Simulation summary

TiSi (space group Cmmm), +2% uniaxial strain along [100], other dimensions held
functional: DFT (LDA)
density of electronic states g(E) within roughly 0.2 eV on either side of the Fermi level: 0.527 states/eV per atom
elastic strain energy: 3.629 meV per atom
uniaxial stress (+ tensile, − compressive): 4.316 GPa

Nb1 O6 Sr2 Zr1 (space group Pmm2, No. 25), P = 6 GPa
functional: DFT-PBEsol
density of electronic states g(E) within roughly 0.2 eV on either side of the Fermi level: 0.204 states/eV per atom